Simulation summary

cesium gold oxide (CsAuO) (Cmcm)
functional: HSE
computed smallest valence-to-conduction band separation at the same k-point: 2.46 eV

mercury sulfide (HgS) (Pnma)
functional: DD-RSH-CAM with spin-orbit coupling
computed DD-RSH-CAM Eg(min. direct) − Eg(fundamental): 0.40 eV